{"compound": "InGaZnO4 (amorphous)", "system": "Zn atom (bonded to 4 O; 3.91 Å from the defect) at an O vacancy (charge +2; the missing O was bonded to 2 Ga and 1 Zn; nearest metals Ga at 1.6 Å, Zn at 1.9 Å, Zn at 2.5 Å, Ga at 2.8 Å and Zn at 3.1 Å)", "method": "HSE06 on r²SCAN geometries", "remark": "such values missed their lab check; a learned potential made the glass; includes a lasting rearrangement of the glass", "QCC C_Q for Zn-67 [MHz]": -25.3}